PET-MAD corrected by r2SCAN, by classical dynamics predicts that TlCu5Se3 (P4/mmm) (element: Cu, temperature: 600, vacancies: 0) has a log Cu tracer diffusivity (or upper bound) in the defect-free crystal at 600 K of -5.28 log₁₀ of cm²/s and an activation energy of copper self-diffusion in the defect-free crystal from molecular dynamics with a DFT-corrected interatomic potential of 0.19 eV.
PET-MAD corrected by r2SCAN, by classical dynamics predicts that Cu8Sn2S9 (No. 1) (element: Cu, temperature: 600, vacancies: 0) has a log Cu tracer diffusivity (or upper bound) in the defect-free crystal at 600 K of -5.92 log₁₀ of cm²/s and an activation energy of copper self-diffusion in the defect-free crystal from molecular dynamics with a DFT-corrected interatomic potential of 0.21 eV.
PET-MAD corrected by r2SCAN, by classical dynamics gives Cu5Sn2S7 (No. 5) (remark: an upper limit) a log Cu tracer diffusivity (or upper bound) in the defect-free crystal at 600 K of -8.47 log₁₀ of cm²/s.